DFT results

Task: estimate the r2SCAN+rVV10 result for a substrate-free Hf₀.₅Zr₀.₅O₂ film with a thickness of 6 cation layers, cut parallel to the (001) plane of the polar Pca21 crystal (polar axis c, Hf and Zr in alternate planes, 1×2 cell, with 2 × (OH⁻ added on the positive face and H⁺ added on the negative face), doped with 1 Si for Hf per 53 Å² cell, dopants in the middle layers) (remark: not checked against measurements; the doped film is only metastable).
Answer: mean effective coordination number of Si 4.0, mean bond length of Si 1.668 Å, mean Bader charge of Si 3.20 e and mean change in the bond vectors far from the dopants 0.09 Å